Simulation summary

Crystal	Space group	Case	Theory	Remark	Result
bare Mo(110) versus amorphous Si3N4 with 4.3 NH2 and 4.3 NH per nm²	-	initial uptake of bis(tert-butylimido)bis(dimethylamido)molybdenum after the inhibitor butanal (100 Pa; a full layer wherever it stays), precursor at 10 Pa	transition-state theory on optB88-vdW//r2SCAN+rVV10 (no better than guessing on published processes)	r2SCAN+rVV10 missed its lab check on sticking probabilities; first steps on ideal surfaces, not a film's selectivity; one patch of a glass that a learned potential made; the slab has a lower form; this approach missed its lab check on selectivity; uptake on Mo(110) may be too low	log10 of the uptake rate on Mo(110) over that on Si3N4 (150 °C) -56.1; log10 of the uptake rate on Mo(110) over that on Si3N4 (250 °C) -45.8; log10 of the uptake rate on Mo(110) over that on Si3N4 (350 °C) -38.8
gas-phase dissociative ionization e⁻ + PtHMe3 → PtMe3⁺ + H + 2 e⁻	-	-	PBE0-D3(BJ)//ωB97X-D3(BJ)	not checked against measurements	thermochemical threshold energy at 0 K 8.75 eV
6-atom Al cluster on the Co(0001) surface	-	most stable isomer lying flat on the surface	RPBE	-	shortest Al-Al distance within the cluster 2.69 Å; shortest distance to a surface Co atom 2.39 Å; net Bader charge on the cluster 3.93 e; net Hirshfeld spin moment on the cluster 0.6 μB; adhesion energy against the free cluster frozen in this shape (positive if bound) 11.38 eV
beta-silicon nitride	-	B–C complex (B_Si–C_N), charge 0, on the N site with 3 Si at 1.73 Å, atom: Si with 3 N at 1.72 to 1.74 Å and 1 C at 1.89 Å, 1.9 Å from the defect	HSE06 ΔSCF on r2SCAN geometries	such values missed their lab check; the frozen core may make Si's shifts 10 to 20% too large	core-level Si 2p binding-energy shift (relative to the perfect crystal) -0.31 eV
surface reaction CH4_ads → CH3_ads + H_ads on single-crystal Cu(111)	-	-	harmonic transition-state theory on rev-vdW-DF2	this method missed its lab check on barriers	log10 of the forward rate constant in s⁻¹ (200 °C) -3.9; log10 of the forward rate constant in s⁻¹ (300 °C) -1.3; log10 of the forward rate constant in s⁻¹ (400 °C) 0.5; log10 of the backward rate constant in s⁻¹ (300 °C, per site at unit coverages) 7.0; log10 of the reaction probability per collision from the gas (300 °C) -12.9
clean NiSi(010) (Pnma setting, b the shortest axis)	-	surface Si atom (bonded to 4 Ni and Si, and to Cl of the adsorbate; 0.1 Å above the adsorbate-free surface's top heavy atom) beside reacted SiMe2Cl2 (split into C2H6ClSi (on Ni and Si) and Cl (on Si)), 0.89 nm⁻² coverage	RPBE ΔSCF on r2SCAN+rVV10 geometries	its lab check passed, but had no case like this; the thin slab distorts; the surface is metastable, as it has a lower form; other products may be lower	core-level Si 2p3/2 binding energy (from the Fermi level, calibrated to one measured line) 99.93 eV; core-level Si 2p3/2 binding-energy shift (relative to the substrate's own line) 0.25 eV
gas-phase dissociative ionization e⁻ + LaEtCl2 → LaEtCl + Cl⁺ + 2 e⁻	-	-	r2SCAN-D4//ωB97X-D3(BJ)	not checked against measurements	thermochemical threshold energy at 0 K 18.35 eV
α-cristobalite SiO2(101) slab with single (Q3) silanols at a coverage of 4.9 nm⁻²	-	C atom (in C3H7ClSi; bonded to 3 H and C) of the adsorbed product of the step O-Si(nPr)Cl2* + H → O-Si(nPr)Cl* + HCl (earlier: Si(nPr)Cl3 binds at O-H and loses Cl as HCl), 0.61 nm⁻² coverage	PBEsol ΔSCF on r2SCAN+rVV10 geometries	its lab check passed, but had no case like this; the product may have lower forms	core-level C 1s binding energy (from the vacuum level of the adsorbate-free surface, calibrated to one measured line) 290.12 eV
a stack of amorphous Al2O3 on amorphous Si3N4	-	interface 1	HSE06	one small model of the interface; this method missed its lab check	valence band offset (VBM of amorphous Si3N4 less that of amorphous Al2O3) 2.63 eV; conduction band offset (CBM of amorphous Al2O3 less that of amorphous Si3N4) -1.64 eV
gas-phase dissociative ionization e⁻ + In(EtCp)Me → InMe⁺ + EtCp + 2 e⁻	-	-	r2SCAN-D4//ωB97X-D3(BJ)	not checked against measurements	thermochemical threshold energy at 0 K 8.45 eV
an isolated pair of neutral Mn and Ga atoms	-	lowest electronic state found, head-on collision, by centre-of-mass energy	scalar-relativistic LDA	not checked against measurements	distance of closest approach (at 1000 eV) 0.531 Å; distance of closest approach (at 3000 eV) 0.3772 Å
gas-phase reaction ScBr3 → ScBr2 + Br	-	-	PBE0-D3(BJ)	-	Sc-Br distance to the leaving ligand in the reactant 2.417 Å; total Wiberg-Mayer bond order to the leaving ligand 0.98; relaxed force constant of the bond that breaks 188 N/m; Bader charge on the leaving ligand in the reactant -0.64 e; electronic dissociation energy to unrelaxed fragments 444 kJ/mol
Ru(10-11) with adsorbed CH3CHCHCH2	-	-	r2SCAN+rVV10//rev-vdW-DF2	the same calculation in rev-vdW-DF2 missed its lab check	formation energy (against CH4(g) and H2(g)) 1.93 eV
gas-phase reaction CF3C(O)CCOH → CF3C(O)CCO + H	-	-	a collision-limit estimate on ωB97M-V//PBE0-D3(BJ) with Lindemann falloff	not checked against measurements	log10 of an upper bound on the rate constant in s⁻¹ (300 °C, in 100 Pa of N2) -9.6
aqueous half-reaction [RuF5(H2O)]⁻ + e⁻ ⇌ [RuF5(H2O)]²⁻	-	-	PBE0-D3(BJ)/SMD//B3LYP-D4 with no outer waters and a literature proton hydration energy	the same calculation in ωB97M-V/SMD missed its lab check; the method's mean absolute error on like measurements is 0.38 V	standard reduction potential vs SHE -0.11 V
monoclinic zirconia	P21/c	interstitial H (H_i), charge -1, C1 symmetry, local vibrational mode: the highest of 3	RPBE at r2SCAN's lattice	-	harmonic wavenumber 1430 cm-1
the gas-phase reaction Si2Cl6 + HF → Si(SiCl3)FCl2 + HCl	-	-	PBE0-D3(BJ)	-	magnitude of the transition state's imaginary frequency 438 cm-1; F-H distance in the transition state (breaking bond) 1.099 Å; Si-Cl distance in the transition state (breaking bond) 2.421 Å; Cl-H distance in the transition state (forming bond) 1.587 Å; Si-F distance in the transition state (forming bond) 1.856 Å
gas-phase abstraction Ir(EtCp)(cod) + CH3 → Ir(cyclo[C(CH2CH2)CHCHCHCH])(cod) + CH4	-	cod: 1,5-cyclooctadiene	ωB97M-V//ωB97X-D3(BJ)	this method missed its lab check on transition metals' reaction enthalpies	reaction enthalpy at 298 K -15.3 kJ/mol; Gibbs energy of reaction at 100 °C and 1 bar -14.9 kJ/mol; Gibbs energy of reaction at 200 °C and 1 bar -14.9 kJ/mol; Gibbs energy of reaction at 300 °C and 1 bar -14.8 kJ/mol; Gibbs energy of reaction at 400 °C and 1 bar -14.7 kJ/mol
gas-phase reaction Hf(CH3O)3Cp + cyclo[OSiH2OSiH2] → Hf(OSiH2OSiH2OCH3)(CH3O)2Cp	-	second reactant: a molecular model of a siloxane ring of two Si; surface modeled: silica	transition-state theory with Eckart tunneling on ωB97M-V//ωB97X-D3(BJ)	not checked against measurements; in ωB97M-V at 300 °C it's limited by collisions, so only an upper bound; overstated, as the saddle lies below the reactants	log10 of the reaction probability per collision (100 °C, high-pressure limit) 0.0; log10 of the reaction probability per collision (200 °C, high-pressure limit) 0.0; log10 of the reaction probability per collision (300 °C, high-pressure limit) 0.0; log10 of the reaction probability per collision (400 °C, high-pressure limit) 0.0
Cl atom elimination from AlCl2(OH) upon gas-phase electron capture to leave the AlCl(OH)⁻ anion	-	-	B2GP-PLYP-D3(BJ)//ωB97X-D3(BJ)	not checked against measurements	thermochemical threshold energy at 0 K 3.10 eV
the aqueous cleavage of the Ge-Si bond of Ge(SiH3)(OH)2-SiH3 (a cluster model of SiGe) by HF2⁻	-	no further explicit waters, etchant at 1 mol/L, associative path	r2SCAN-D4/SMD//B3LYP-D4	this method missed its lab check; with so few waters the separated reactants lie too high, so the etchant seems too reactive	Gibbs energy of the product complex relative to the separated reactants (25 °C) -40.7 kJ/mol
a Si dangling bond (backed by three O) near the interface of SiO2 on Si(111)	-	4.8 Å into the amorphous SiO2 from interface 2, total charge 0, reaction: Si• + H2 → Si-H + H	RPBE + transition-state theory with a kT/h prefactor	one path at one site in one model; the same calculation in HSE06 missed its lab check	log10 of the zero-point-corrected forward rate per second (at 125 °C) 9.1; log10 of the zero-point-corrected forward rate per second (at 400 °C) 10.9
AlEt3 adsorbed on TiN(111), with a full layer of NH in the places of the next N	-	coverage 1.08 per nm², intact	r2SCAN+rVV10	an idealized termination	deformation energy of the surface 0.82 eV; deformation energy of the adsorbate 0.84 eV; interaction energy of the deformed adsorbate and surface -2.81 eV; nonlocal dispersion term of the adsorption energy -0.66 eV
pristine tungsten (110) substrate	-	C atom (in C4F3; bonded to F and 2 C, and to W of the surface) of reacted hexafluorobutadiene (split into 3 × F (on W) and C4F3 (on W)), 0.88 nm⁻² coverage	RPBE ΔSCF on r2SCAN+rVV10 geometries	its lab check passed, but had no case like this; other products may be lower	core-level C 1s binding energy (from the Fermi level, calibrated to one measured line) 286.15 eV